DFT results

When Sc on Mo's site in 2H-MoS2 (P63/mmc) (in the growth that favours it most) is calculated with r2SCAN+rVV10 with HSE06 band edges (remark: further charges may be stable), the formation energy with Fermi level in mid gap is 2.23 eV.